Calculated properties

With PBEsol, we obtain for randomly distributed Zr_Ta substitutional defects in elemental tantalum (Ta) in Im-3m (3.0 per 100 lattice sites) a root mean square deviation (RMSD) of atomic positions from the lattice sites of 0.03 Å and an ε₁,max over all cells, relative to the perfect crystal at equal volume, ±2 points of 0.4 %.

Calculations on randomly distributed F_Cu substitutional defects in copper (Cu) in Fm-3m (5.8 per 100 lattice sites) with PBEsol (remark: many defects may have changed form on relaxing) yield a root mean square deviation (RMSD) of atomic positions from the lattice sites of 0.15 Å and an ε₁,max over all cells, relative to the perfect crystal at equal volume, ±2 points of 1.1 %.

Calculations on randomly distributed Zr_W substitutional defects in wolfram (W) in Im-3m (3.0 per 100 lattice sites) with PBEsol yield a root mean square deviation (RMSD) of atomic positions from the lattice sites of 0.02 Å and an ε₁,max over all cells, relative to the perfect crystal at equal volume, ±2 points of 0.1 %.

With PBEsol, we obtain for disorder due to antisite defects in cobalt disilicide (CoSi2) in Fm-3m (long-range order parameter 0.50, where 1 is ordered and 0 random, begun with parallel moments) (remark: the lattice partly rebuilt itself on relaxing; a cell changed shape, which a film might not allow; not fully relaxed) a root mean square deviation (RMSD) of atomic positions from the lattice sites of 0.56 Å and an ε₁,max over all cells, relative to the perfect crystal at equal volume, ±2 points of 3.1 %.

With PBEsol, we obtain for randomly distributed Pt_Rh substitutional defects in elemental rhodium (Rh) in Fm-3m (25.0 per 100 lattice sites) a root mean square deviation (RMSD) of atomic positions from the lattice sites of 0.03 Å and an ε₁,max over all cells, relative to the perfect crystal at equal volume, ±2 points of 0.1 %.

Calculations on randomly distributed In_Al substitutional defects in scandium trialuminide (Al3Sc) in Pm-3m (5.8 per 100 lattice sites, or 8% of the Al sites) with PBEsol yield a root mean square deviation (RMSD) of atomic positions from the lattice sites of 0.05 Å and an ε₁,max over all cells, relative to the perfect crystal at equal volume, ±2 points of 0.1 %.